Simulation summary

* HfZrO4 (R-3m), at a pressure of 4.5 GPa: DFT (r2SCAN) cell volume per atom 10.6 A^3/atom
* V3Ge (Pm-3m): DFT (PBEsol) crystallographic density Dx 7.068 g/cm^3, avg. NN distance rNN 2.656 angstrom, lattice constant a 3.755 angstrom, mean V-site bond distance (CN = 12) 2.656 angstrom
* ZnAl2SiO6 (P4/mmm): DFT (PBEsol) calculated VBM–CBM gap 0.00 eV
* Li2HOI (Pnma): DFT (r2SCAN) conduction-band effective mass 0.42 m0
* Cd4S2SeTe (P4mm): DFT-LDA cell volume per atom 22.2 A^3/atom
* NiGeAs (F-43m): DFT-LDA cell volume per atom 15.3 A^3/atom
* Cd4CI4 (I4/mmm): WC (remark: doubtful: it includes the strain energy of another functional's geometry) formation energy per atom 0.13 eV/atom
* WN2 (Fd-3m), +4.5% uniaxial deformation along [001], cell otherwise fixed: GW (G0W0@PBE) calculated VBM–CBM gap 0.66 eV
* HfZr2Nb2N5 (R3m): DFT (PBE) density of electronic states g(E) within roughly 0.2 eV on either side of the Fermi level 0.362 states/eV per atom
* Ti2WVSi4 (Pmmm): revTPSS cell volume per atom 13.8 A^3/atom
* Mn2AuZn (P4/mmm): DFT (PBEsol) density of electronic states g(E) within roughly 0.4 eV on either side of the Fermi level 0.609 states/eV per atom, maximum site-projected spin moment 3.489 Bohr magnetons
* Al, under biaxial strain of +2% in the (001) plane: DFT (PBEsol) density of electronic states g(E) within roughly 0.2 eV on either side of the Fermi level 0.395 states/eV per atom, ⟨vF⟩ 15.02 10⁵ m/s, mean biaxial stress (tension positive) 2.955 GPa
* Zn2SSe (P-4m2): Stillinger-Weber (force field) (remark: without LO-TO splitting) highest Γ-point phonon frequency 441 1/cm
* BaPbSn2F8, ultrathin sheet, ε_biax = -1.5% in plane: DFT (PBE) calculated min. direct gap 4.344 eV
* TiO2 (P3_221), uniaxial strain ∥ [1-100]: +0.8%: GLLB-SC (remark: doubtful) direction-averaged hole mass mh (harmonic mean) 2.453 m0; vs experimental value: unstrained TiO2 (anatase, I41/amd): hole mass = 0.8 m_e
* TaCoGe2Si2 (R3m): PW91 density of electronic states g(E) within roughly 0.2 eV on either side of the Fermi level 0.381 states/eV per atom